Crystal	Symmetry	Case	Functional	Result
Ga3PAs2	P3m1	+1.5% biaxial strain parallel to (0001), zero out-of-plane strain	SevenNet-0 (machine-learned potential)	E_strained − E_unstrained 4.598 meV atom⁻¹; average of the two in-plane principal stresses (tension taken as positive) 2.093 GPa
Ga2AlN3	P3m1	uniaxial strain ε = -2% along [11-20]	PET-OMat-S (machine-learned potential)	E_strained − E_unstrained 4.273 meV atom⁻¹; σ (uniaxial, tension positive) -6.138 GPa